Calculated properties

| Formula | Symmetry | System | Functional | Remark | Result |
|---|---|---|---|---|---|
| Ra2Sn | Fm-3m | - | DFT-r2SCAN | - | formation energy from the elements -0.60 eV atom⁻¹ |
| gittinsite (ZrCaSi2O7) | - | - | DFT-PBEsol | - | Voigt–Reuss–Hill shear modulus 60.49 GPa; Young's modulus (Voigt–Reuss–Hill average) 158.7 GPa; Poisson's ratio from the Hill-averaged bulk and shear moduli 0.312; longitudinal sound velocity vl (polycrystalline) 7.807 km s⁻¹; vt (polycrystal) 4.081 km s⁻¹; Debye temperature from elastic constants 586.5 K |
| β-zirconium monosilicide | - | (100) surface, slab thickness = 11.2 Å | r²SCAN+D3(BJ)-ATM | - | specific surface energy 2.66 J/m² |
| Ti2Ge | P4/nmm | Zr-for-Ti substitution (Zr_Ti) (5-fold site), 1 of 16 replaced | DFT-HSE06 | - | substitutional energy -0.40 eV |
| Ti3C2As | P63/mmc | neutral As interstitial (As_i), calculated in a cell of 48 atoms | DFT-r2SCAN | - | DOS near EF (about ±0.4 eV) 0.361 states/eV per atom |
| CoMn2B2 | Cmmm | - | WC | - | DOS near EF (about ±0.4 eV) 0.796 states/eV per atom; near-EF spin polarization 0.14 %; largest on-site spin moment 1.764 μ_B |
| NiV2O6 (nickel metavanadate) | Amm2 | (010) surface, slab thickness = 5.3 Å | DFT-r2SCAN | - | specific surface energy 0.47 J/m² |
| PtRh3Te8 | C2/m | neutral Rh antisite on the Te site (Rh_Te) (site 1 of 3), relative to the pure elements, supercell of 36 atoms | DFT-HSE06 | doubtful: it includes the strain energy of another functional's geometry | formation energy E_f 2.64 eV |
| ordered Hf0.375Zr0.375Ti0.25N | Cm | neutral N interstitial (N_i), relative to the pure elements, supercell of 48 atoms | DFT-HSE06 | doubtful: it includes the strain energy of another functional's geometry | formation energy E_f 2.81 eV |
| Cu4ScLa | P6/mmm | - | DFT-r2SCAN | - | DOS near EF (about ±0.2 eV) 0.688 states/eV per atom |
| AlMnV4 | P4/mmm | Nb-for-vanadium substitution (Nb_V) (next to 4 Al, 1 Mn and 9 V), 1 of 16 replaced | r²SCAN+SOC | - | DOS near EF (about ±0.4 eV) 1.002 states/eV per atom |
| zinc metagermanate ilmenite | - | Sn-for-Zn substitution (Sn_Zn), 1 of 8 replaced | DFT-HSE06 | - | calculated largest gap near EF 2.586 eV; calculated energy gap between occupied and unoccupied states 1.871 eV |
| Co5Mn3 | Pmm2 | - | DFT-PBEsol | doubtful | mass per unit volume 9.381 g/cm³; mean nearest-neighbour (NN) spacing 2.404 Å; a-axis length 2.443 Å; lattice parameter b 3.905 Å; unit-cell edge length c 8.526 Å; mean interatomic distance between cobalt and its 12 nearest neighbouring atoms 2.433 Å |
| RuAl2 | Fddd | (100) surface, 10.6 Å film | DFT-HSE06 | doubtful: it includes the strain energy of another functional's geometry | specific surface energy 2.69 J/m² |
| AgTa8 | I4/mmm | (110) surface, slab thickness = 13.6 Å | DFT-PBEsol | - | specific surface energy 2.95 J/m² |
| Al2Au8Mg | C2/m | - | DFT-r2SCAN | - | DOS near EF (about ±0.4 eV) 0.230 states/eV per atom |
| GaAgCs2Cl6 | Fm-3m | (110) surface, slab thickness = 14.3 Å | DFT (LDA) | - | calculated direct band gap 1.361 eV |
| CuAl2-type iron digermanide | - | Rh-for-Ge substitution (Rh_Ge), 1 of 16 replaced | DFT-HSE06 | doubtful: it includes the strain energy of another functional's geometry | substitutional energy -0.26 eV |
| Au3Ag2In | Pmmn | neutral In-on-Ag antisite, 24-atom cell | DFT-r2SCAN | - | average outward relaxation of the first-neighbor shell around the defect 0.024 Å; displacement d_max of the most displaced host atom 0.096 Å |
| ordered TiTa0.5Nb0.5C2 | P4mm | (110) surface, slab thickness = 4.4 Å | DFT-HSE06 | - | DOS near EF (about ±0.2 eV) 0.267 states/eV per atom |
| BiCu4Mg | F-43m | Mn-for-Cu substitution (Mn_Cu), 1 of 16 replaced | BLYP | doubtful: it includes the strain energy of another functional's geometry | substitutional energy 0.40 eV |
| PbSnNi4Yb2 | P4/mmm | - | PET-OMat-S (machine-learned potential) | - | compression modulus 92 GPa |
| RuWGe2 | Fm-3m | neutral W antisite on the Ge site (W_Ge), relative to the pure elements, supercell of 32 atoms | DFT-r2SCAN | - | formation energy E_f -0.40 eV |
| Pb4SnS4Se | C2/m | neutral O interstitial, 30-atom cell | DFT-r2SCAN | doubtful: the cells may differ in a second way, such as a distortion that only some of them made, so their differences needn't come from the stated change | displacement d_max of the most displaced host atom 0.532 Å |